First-principles data

According to DFT (r2SCAN), RhCuZn$_2$ [#225] has a D(E$_F$) of 0.39 per eV per atom.

According to r²SCAN+rVV10, LaSc$_4$Te$_6$ [#63] has a D(E$_F$) of 0.50 per eV per atom.

At the DFT (r2SCAN) level, La11Zn4Al9 [Cmmm] shows a D(E$_F$) of 0.59 per eV per atom.

At the DFT (r2SCAN) level, Cu3AgAl2 [C2/c] shows a D(E$_F$) of 0.21 per eV per atom.

According to DFT (r2SCAN), Pd2Cu5Al [Pbam] has a D(E$_F$) of 0.24 per eV per atom.

At the DFT (r2SCAN) level, Ti$_8$CN$_3$ [#12] shows a D(E$_F$) of 0.61 per eV per atom.

According to DFT (r2SCAN), Y$_4$PtZn [#216] has a D(E$_F$) of 0.80 per eV per atom.

At the DFT (r2SCAN) level, MgHf$_3$N [#63] shows a D(E$_F$) of 0.52 per eV per atom.